Q: What does r2SCAN+rVV10 give for Al3In2K2F13 [Cmmm]?
A: The net magnetization is 0.00 Bohr magnetons per atom.

Task: estimate the r2SCAN meta-GGA result for InPtRh2 [I4/mmm].
Answer: net magnetization 0.21 Bohr magnetons per atom

Q: What does HSE06 hybrid DFT give for Sr3PbSe2S2 [I4/mmm]?
A: The net magnetization is 0.00 Bohr magnetons per atom.

Q: What does r2SCAN meta-GGA give for AgCa2LaS4 [Cmmm]?
A: The net magnetization is 0.00 Bohr magnetons per atom.